Simulation summary

At the r2SCAN+rVV10 level, monoclinic LiGa(NH2)4 (No. 4) shows a bulk modulus B0 of 16 GPa.
At the r2SCAN level, cubic Rh2AgSn (No. 225) shows a bulk modulus B0 of 182 GPa.